| compound | symmetry | theory | result | lab value |
|---|---|---|---|---|
| CdSeO3 | P213 | r2SCAN meta-GGA | density 5.69 g/cm³; energy above competing phases 25 meV/atom; cohesive energy 3.52 eV/atom | - |
| LiInI2 | I4/mcm | r²SCAN+rVV10 | density 4.84 g/cm³; energy above competing phases 26 meV/atom; cohesive energy 2.71 eV/atom | - |
| CaVO3 | P21/c | r²SCAN+U | density 4.29 g/cm³ | CaVO3 (perovskite type, Pnma): density = 4.291 g/cm³ (X-ray cell volume) |
| Rb2PtH4 | P42/mnm | r2SCAN meta-GGA | density 4.24 g/cm³; energy above competing phases -39 meV/atom; cohesive energy 2.84 eV/atom | - |
| CsTcP | P4/nmm | r2SCAN meta-GGA | density 5.38 g/cm³; energy above competing phases 30 meV/atom; cohesive energy 3.90 eV/atom; states at Fermi level 0.69 per eV per atom | - |
| MgNi3InSe2 | R-3m | r2SCAN meta-GGA | density 6.61 g/cm³; energy above competing phases 160 meV/atom; cohesive energy 3.76 eV/atom; states at Fermi level 0.27 per eV per atom | - |
| CsKVF7 | Pmmn | r²SCAN+U | density 3.37 g/cm³; energy above competing phases 48 meV/atom | - |
| TlCr5Te2Se6 | C2/m | GGA-PBE | density 6.15 g/cm³; cohesive energy 3.51 eV/atom; states at Fermi level 0.17 per eV per atom | - |